Calculated properties

When MgCd2Sc6Ga3 in C2/m is calculated with MACE-MPA-0 (machine-learned potential), the volume is 21 Å³ per atom.

When CsRb2MnO4 in I-4 is calculated with PBEsol, the net moment is 0.2 μB per atom.

Measurements on Si (diamond structure, Fd-3m) find a band gap of 1.12 eV. When Si in C2/m is calculated with r²SCAN0, the calculated band gap is 1.5 eV.

When Ba4SbTe2I in P2 is calculated with HSE06, the volume is 45 Å³ per atom.

We ran r2SCAN on VW2Si6 in Immm (pressurized to 4 GPa) and found that its density of states within about 0.2 eV of the Fermi level is 0.280 states/eV per atom.

When Ca2LaTaO6 in R-3 is calculated with r2SCAN, the energy of formation is -3.4 eV per atom.

We ran WC on Mg2RuH6 in Fm-3m (at 12 GPa) (remark: doubtful) and found that its hole mass (harmonic mean over directions) is 8.477 m_e.

We ran PBEsol on Ru3CoAl4 in Cmmm and found that its volume is 13 Å³ per atom.

We ran PBEsol on SnGeP2 in I-42d and found that its energy of formation is 0.1 eV per atom.

We ran LDA on B11 TiAu in P4/nmm and found that its density of states within about 0.2 eV of the Fermi level is 0.533 states/eV per atom and its mean Fermi velocity is 3.927 10⁵ m/s.

We ran HSE06 on NiAuCo3In in P-6m2 and found that its net moment is 1.0 μB per atom.

When BeSe in P63/mmc is calculated with HLE16, the mean electron mass is 0.40 electron masses.